Calculated properties

crystal	symmetry	theory	result
Gd3InO6	R-3	r2SCAN meta-GGA	stabilisation energy of spiral magnetic order with respect to the lowest-energy collinear order 0.0 meV per magnetic atom; deviation from collinearity of the nearest mutually rotated spins in the spin spiral 0.00 °; spin-spiral rotation angle per unit length 0 ° per nm
Ag2FeMn2O12P3	C2, monoclinic	r²SCAN+U	stabilisation energy of spiral magnetic order with respect to the lowest-energy collinear order 0.4 meV per magnetic atom
GeNiO2	P2_1/c, monoclinic	r²SCAN+U	stabilisation energy of spiral magnetic order with respect to the lowest-energy collinear order 0.0 meV per magnetic atom; spin-spiral rotation angle per unit length 0 ° per nm; deviation from collinearity of the nearest mutually rotated spins in the spin spiral 0.00 °; share of the cost of twisting the spins removed by exchange frustration 30 %
beta-manganese pyrovanadate	-	r²SCAN+U	stabilisation energy of spiral magnetic order with respect to the lowest-energy collinear order 0.0 meV per magnetic atom; share of the cost of twisting the spins removed by exchange frustration 5 %; deviation from collinearity of the nearest mutually rotated spins in the spin spiral 0.00 °; spin-spiral rotation angle per unit length 0 ° per nm
α-copper iodate	-	r²SCAN+U	stabilisation energy of spiral magnetic order with respect to the lowest-energy collinear order 0.0 meV per magnetic atom; deviation from collinearity of the nearest mutually rotated spins in the spin spiral 0.00 °; spin-spiral rotation angle per unit length 0 ° per nm
Fe3GaGe2	P6/mmm, hexagonal	r2SCAN meta-GGA	stabilisation energy of spiral magnetic order with respect to the lowest-energy collinear order 0.0 meV per magnetic atom; spin-spiral rotation angle per unit length 0 ° per nm; deviation from collinearity of the nearest mutually rotated spins in the spin spiral 0.00 °; share of the cost of twisting the spins removed by exchange frustration 20 %
Ba8Mn8O23	Cm	r²SCAN+U	stabilisation energy of spiral magnetic order with respect to the lowest-energy collinear order 0.2 meV per magnetic atom
CuGd3O6	R-3, rhombohedral	r²SCAN+U+rVV10	stabilisation energy of spiral magnetic order with respect to the lowest-energy collinear order 0.6 meV per magnetic atom